DFT results

Calculations on the reaction Cl* → Cl(g) (desorption of a radical) at a surface C atom on otherwise hydrogen-terminated diamond(110) (neighbouring C site occupied by H, cell area 1.07 nm²) with ωB97M-V//r2SCAN+rVV10 (remark: not checked against measurements) yield an energy of desorption of 3.34 eV.

Calculations on the reaction NH2* → NH2(g) (desorption of a radical) at a surface C atom on otherwise H-covered diamond(111) (a neighbouring C bears H, 0.88 nm² cell) with HSE06-D3(BJ)//r2SCAN+rVV10 (remark: not checked against measurements) yield an energy of desorption of 3.77 eV.